compound & case & theory & remark & reaction energy for chemisorption from the gas, with reaction at the surface (negative = exothermic) [eV] \\
\hline
SiH3(NMe2) adsorbed on Si(100)-(2×1), with one F on each dimer atom & coverage 0.85 per nm², reacted: split into SiC2H8NF (with F from the surface, unbound) and H (on Si), 1 Si-H bond opened & ωB97M-V//r²SCAN+rVV10 & not checked against measurements; other products may be lower & -1.30 \\